DFT results

ZnFeIn2Ga2O7N (space group P3m1)
functional: r2SCAN+U
average volume per atom: 11.7 A^3/atom

monoclinic FeV$_{2}$S$_{4}$ (space group C2/m, monoclinic)
functional: r²SCAN
average volume per atom: 16.6 A^3/atom